At the SOGGA level, La4PdAuSn8 (#8) shows a N(E) within ~0.4 eV of EF of 0.403 states/eV per atom.
According to PBEsol, TiRhCoGa (#119) has a magnetization M of 0.00 μB per atom.